DFT (PBEsol) run on Pt in Fm-3m, Ag substituting for Pt, 1 in 27 finished: density of states N(E) averaged over approximately EF ± 0.4 eV = 1.444 states/eV per atom
SevenNet-l3i5 (machine-learned potential) run on Zn2SeO in Cmmm finished: B0 = 70 GPa
DFT (PBE) run on MoHfN2(11-20) surface in P-6m2, slab thickness = 7.4 Å finished: mean distance to the closest neighbouring atom = 2.119 angstrom, slab thickness d between the centres of the outermost atoms = 6.083 angstrom, shortest interatomic contact = 2.016 angstrom
DFT (PBE) run on Ga2BAs3 in Imm2 finished: computed minimum direct band gap = 0.582 eV